Simulation summary

SiSn [R-3m, rhombohedral]
functional: DFT (r2SCAN)
remark: doubtful: it includes the strain energy of another functional's geometry
formation energy: 0.26 eV/atom

MgMnC2O6 [R-3, rhombohedral]
functional: DFT-PBEsol
formation energy: -1.79 eV/atom

Ti3Nb3Al2C4 (titanium niobium aluminum carbide) [P3m1, trigonal]
functional: SCAN
remark: doubtful: it includes the strain energy of another functional's geometry
formation energy: -0.79 eV/atom

Mo-W-Co compound MoWCo4 [F-43m, cubic]
functional: DFT-PBE
remark: doubtful: it includes the strain energy of another functional's geometry
formation energy: 0.05 eV/atom

Mg-Cd-Pb compound Mg2CdPb [Pmm2, orthorhombic]
functional: DFT-PBE
formation energy: -0.05 eV/atom

CaZrNi10 [P6/mmm]
functional: DFT-PBEsol
remark: doubtful: it includes the strain energy of another functional's geometry
formation energy: -0.16 eV/atom

W3VS7Se [P3m1, trigonal]
functional: DFT-PBEsol
remark: doubtful: it includes the strain energy of another functional's geometry
formation energy: -0.89 eV/atom

Ba2NiTl2O6 (barium nickel thallium oxide) [Aea2, orthorhombic]
functional: PBE+U
formation energy: -1.80 eV/atom